First-principles data

We ran r²SCAN on a Br-on-O substitution in hafnium zirconate [P21, no. 4] (ordered alloy, Wyckoff position 2a, neighbors: 2 Zr + 1 Hf + 1 O, mean distance 2.21 Å) (remark: this charge state isn't settled) and found that its QTAIM charge of the Br atom with the defect in the -2 charge state is -0.62 e.
We ran r²SCAN+rVV10 on a Br-on-Te substitution in Mg3CdTe4 [P-43m, no. 215] (ordered alloy) (remark: this charge state isn't settled) and found that its QTAIM charge of the Br atom with the defect in the +1 charge state is -0.91 e and its QTAIM charge of the Br atom with the defect in the -1 charge state is -0.93 e.